## the gas-phase dissociative electron attachment e⁻ + CoI2 → CoI + I⁻
PBE0-D3(BJ)//ωB97X-D3(BJ) results
remark: not checked against measurements
reaction threshold energy from thermochemistry at 0 K: 0.03 eV

## the gas-phase ion-pair formation e⁻ + AlEtCl2 → AlEtCl⁺ + Cl⁻ + e⁻
PBE0-D3(BJ)//ωB97X-D3(BJ) results
remark: not checked against measurements
reaction threshold energy from thermochemistry at 0 K: 8.36 eV

## fragmentation of a free TaH molecule into atomic tantalum and the H⁻ anion upon electron capture
B2GP-PLYP-D3(BJ)//ωB97X-D3(BJ) results
remark: not checked against measurements; a ground state's spin is unsure; an atom's spin-orbit lowering may be too small
reaction threshold energy from thermochemistry at 0 K: 1.77 eV

## gas-phase DEA reaction TaOCl2 + e⁻ → TaOCl⁻ + Cl
PBE0-D3(BJ)//ωB97X-D3(BJ) results
remark: not checked against measurements
reaction threshold energy from thermochemistry at 0 K: 3.49 eV